Calculated properties

r2SCAN run on MgMo2O7 (magnesium dimolybdate) (space group P2_1/c), (11-2) slab, terminated by O (out of 3 O), with O (out of MoO2), a half layer of O, O, MoO (out of MoO2), MoO, 2 O (out of 3 O) and MgO beneath finished: E_surf = 0.35 J/m²
PBE0 run on wurtzite zinc(II) oxide (space group P6_3mc), Li on the Zn site paired with S on the O site (Li_{Zn}–S_{O}) (remark: Li_Zn–S_O(+5) can rearrange into a lower defect; Li_Zn–S_O(+5) may not be converged; Li_Zn–S_O(+3) has rearranged away from the named sites; Li_Zn–S_O(+3) may not be converged) finished: charge-state transition level (5+/3+) referenced to the VBM = 0.62 eV
r2SCAN with HSE06 band edges run on orthorhombic perovskite calcium zirconium oxide, native O interstitial (O_{i}) finished: unpaired electron count at charge +3 = 1, unpaired electron count at charge +2 = 0.00, unpaired electron count at charge +1 = 1, unpaired electron count at charge 0 = 0.00, unpaired electron count at charge -2 = 0.00
r2SCAN run on Sc0.5Mn0.5Se (space group Fm-3m), random alloy finished: average nearest-neighbor distance d(Sc–Se) = 2.74 angstrom, average nearest-neighbor distance d(Mn–Se) = 2.71 angstrom
HSE06 run on NaAlH4 (sodium aluminium hydride) (space group I4_1/a), (101) slab, H-terminated, with H, Al and H beneath, from the bulk band edges finished: EA = 2.41 eV
HSE06 run on Cu2GeSe3 (copper germanium selenide) (space group Cc), native Cu interstitial (Cu_{i}) finished: charge-state transition level (+/0) referenced to the VBM = 0.46 eV, charge-state transition level (+/0) under the CBM = 0.00 eV
r2SCAN+rVV10 with HSE06 band edges run on Cd4ZnTe5 (space group R3m) finished: p-type doping limit above the VBM = -0.38 eV, n-type Fermi-level limit below the conduction band edge = -0.14 eV
r2SCAN+rVV10 run on monoclinic germanium arsenide, (20-1) slab, As-terminated, with 2 As beneath finished: E_surf = 0.17 J/m²
r2SCAN with HSE06 band edges run on monoclinic WO3 (space group P21/c), interstitial Cu, in the growth that favours it most (remark: further charges may be stable) finished: energy of formation for net charge +3 with the electron chemical potential at the VBM = -5.19 eV, energy of formation for net charge +2 with the electron chemical potential at the VBM = -4.37 eV, energy of formation for net charge +1 with the electron chemical potential at the VBM = -2.00 eV, energy of formation for net charge 0 with the electron chemical potential at the VBM = 0.90 eV
r2SCAN with HSE06 band edges run on CdPtGeO5 (space group C2/c), Ho on Cd's site (remark: further charges may be stable) finished: ZPL energy for hole capture by the 0 charge state = 1.75 eV, lattice relaxation energy for hole capture by the 0 charge state = 0.75 eV, ⟨ħω⟩ (h⁺ capture, initial q = 0) = 62 meV, Huang–Rhys factor (lower bound) for hole capture in the 0 charge state = 12.2, crossing-point barrier for nonradiative multiphonon hole capture by the center in charge state 0 = 0.33 eV, photoluminescence peak energy for radiative recombination of a valence-band hole with the defect in charge state 0 = 1.00 eV
r2SCAN+rVV10 with HSE06 band edges run on Cu2CdGeTe2Se2 (space group C2), Ge vacancy defect (Vac_{Ge}), in the growth environment that most promotes this defect (remark: further charges may be stable) finished: energy of formation for net charge +2 with the electron chemical potential at the VBM = 2.09 eV, energy of formation for net charge +1 with the electron chemical potential at the VBM = 2.50 eV, energy of formation for net charge 0 with the electron chemical potential at the VBM = 2.86 eV, energy of formation for net charge -3 with the electron chemical potential at the VBM = 4.76 eV
r2SCAN run on Mn3Sn2Ge (space group P6/mmm), (10-10) surface, ending in half a plane of MnGe over Sn finished: local magnetic moment of the topmost Mn atoms = 3.80 μB
r2SCAN run on Ba2InIrO6 (space group C2/m), (100) surface, ending in BaO (out of Ba2InIrO) over 2 O, BaInIr (out of Ba2InIrO) and O, from the bulk band edges finished: EA = 2.96 eV
HSE06 run on Dy3AgGeS7 (space group P6_3), Dy vacancy defect (Vac_{Dy}) (remark: 4f levels left out) finished: charge-state transition level (-/3-) referenced to the VBM = 1.06 eV, charge-state transition level (-/3-) under the CBM = 1.86 eV
r2SCAN+rVV10 with HSE06 band edges run on CsAg5Te3 (space group P4_2/mnm), I on the Te site (I_{Te}), Wyckoff 4f, x = 0.4, y = 0.4, z = 0, most favourable chemical potentials for this defect finished: energy of formation for net charge +1 with the electron chemical potential at the VBM = 0.49 eV, energy of formation for net charge 0 with the electron chemical potential at the VBM = 1.01 eV
r2SCAN+rVV10 with HSE06 band edges run on rhombohedral germanium monotelluride, Cr on the Ge site (Cr_{Ge}), in the growth environment that most promotes this defect finished: energy of formation for net charge +1 with the electron chemical potential at the VBM = 0.98 eV, energy of formation for net charge 0 with the electron chemical potential at the VBM = 1.06 eV, energy of formation for net charge -1 with the electron chemical potential at the VBM = 1.51 eV